compound, symmetry, case, functional, result
Sr2Bi2O7 (strontium bismuth oxide), Imma, -0.8% strain applied along the [001] axis, GGA-PBEsol, "energy relative to the unstrained cell 0.469 meV/atom; uniaxial stress, positive in tension -1.249 GPa"
Li7TaO6 (lithium tantalum oxide), R3, -1.2% equibiaxial strain in (0001), GGA-PBEsol, "energy relative to the unstrained cell 1.525 meV/atom; mean in-plane stress, positive in tension -2.266 GPa"
pyrite PtN2, -, +2.4% equibiaxial strain in (001), r2SCAN+D3(BJ)-ATM, "energy relative to the unstrained cell 26.05 meV/atom; mean in-plane stress, positive in tension 17.51 GPa"
HfW2O8 (hafnium tungsten oxide), P-3m1, +0.8% equibiaxial strain in (0001), r2SCAN+D3(BJ), "energy relative to the unstrained cell 0.770 meV/atom; mean in-plane stress, positive in tension 0.940 GPa"
K2SeI4, I4/mmm, under +1.12% shear between [001] and [110], r2SCAN+SOC, energy relative to the unstrained cell 0.061 meV/atom; shear stress 0.040 GPa
HfZr2S2Se4, P3m1, "+1.5% equibiaxial strain in (0001), other strain components zero", PET-OMAD-S+D3(BJ) (machine-learned potential), "energy relative to the unstrained cell 4.391 meV/atom; mean in-plane stress, positive in tension 2.085 GPa"
BiNbO4 (bismuth niobium oxide), Cmc21, -1% equibiaxial strain in (001), GGA-PBEsol, "energy relative to the unstrained cell 2.021 meV/atom; mean in-plane stress, positive in tension -2.364 GPa"
B3 AlAs, -, -1.5% equibiaxial strain in (001), GGA-PBEsol, "energy relative to the unstrained cell 3.633 meV/atom; mean in-plane stress, positive in tension -1.690 GPa"
CdSnAs2 (cadmium tin arsenide), P-4m2, +2.4% equibiaxial strain in (001), GGA-PBEsol, "energy relative to the unstrained cell 5.974 meV/atom; mean in-plane stress, positive in tension 1.407 GPa"
3R-GaSe, -, +0.8% strain applied along the [1-100] axis, MACE-MPA-0+D3(BJ) (machine-learned potential), "energy relative to the unstrained cell 0.384 meV/atom; uniaxial stress, positive in tension 0.625 GPa"
CaAgRhH6, F-43m, -0.75% uniaxial strain along [001], vdW-DF2, "energy relative to the unstrained cell 0.136 meV/atom; uniaxial stress, positive in tension -0.435 GPa"
SnBi4S7 (tin bismuth sulfide), P-3m1, +1.2% strain applied along the [11-20] axis, rVV10, "energy relative to the unstrained cell 0.800 meV/atom; uniaxial stress, positive in tension 0.800 GPa"